First-principles data

At the G0W0@ωB97X-D3(BJ)//ωB97X-D3(BJ) level, gaseous n-C4H10 (name: butane) (remark: not checked against measurements) shows an EB of occupied level 10 (numbered from the HOMO, degenerate levels grouped) of 20.9 eV, an EB of occupied level 11 (numbered from the HOMO, degenerate levels grouped) of 23.5 eV and an EB of occupied level 12 (numbered from the HOMO, degenerate levels grouped) of 25.3 eV.